First-principles data

An atomically thin sheet of Bi2Sb2TeSe5 was studied in DFT-HSE06 (remark: doubtful: it includes the strain energy of another functional's geometry), where its mixing energy relative to isostructural BiSbTe3 and BiSbSe3 sheets equals 20.14 meV atom⁻¹.

Within DFT-PBE, an atomically thin sheet of BiSbTeSe2 is found to have a mixing energy relative to isostructural BiSbTe3 and BiSbSe3 sheets of 14.84 meV atom⁻¹.

Within DFT-HSE06, an atomically thin sheet of Bi2Sb2Te5Se (remark: doubtful: it includes the strain energy of another functional's geometry) is found to have a mixing energy relative to isostructural BiSbTe3 and BiSbSe3 sheets of 4.385 meV atom⁻¹.

Within PBE+D3(BJ), an atomically thin sheet of BiSbTe2Se (remark: doubtful: it includes the strain energy of another functional's geometry) is found to have a mixing energy relative to isostructural BiSbTe3 and BiSbSe3 sheets of 17.80 meV atom⁻¹.